First-principles data

| compound | symmetry | theory | mean separation ⟨d⟩ between zinc and its 12 closest neighbors [Å] | mean separation ⟨d⟩ between silver and its 12 closest neighbors [Å] |
|---|---|---|---|---|
| AgPd10Zn | C2/m | r2SCAN | 2.736 | 2.795 |